First-principles data

BaO6SiTe (P312) | r2SCAN+rVV10 | energy of formation -2.35 eV per atom
Pb3ZnZr5 (P63/mcm), (10-10) surface | r²SCAN | work function 4.26 eV
Al7LuMn5 (Imm2) | r²SCAN | density 5.31 g/cm³ | energy above competing phases 60 meV/atom | cohesive energy 3.82 eV/atom | states at Fermi level 0.51 per eV per atom
Nb5Sb4 (I4/m) | r²SCAN | shear modulus 51 GPa | Young's modulus 131 GPa